Computed values

r²SCAN+rVV10 predicts that H<sub>2</sub>S in Pbcm, No. 57 has an enthalpy of formation of -0.18 eV per atom.